When TiMnSr<sub>2</sub>O<sub>6</sub> (space group Fm-3m, #225) is calculated with r2SCAN+rVV10, the density ρ is 5.50 g/cm³, the energy relative to competing phases is -5 meV per atom and the energy of cohesion is 6.06 eV/atom.
We ran r²SCAN on the (010) surface of EuSr<sub>8</sub>Ba<sub>15</sub>As<sub>16</sub> (space group P1, #1) and found that its surface energy is 0.44 J m-2.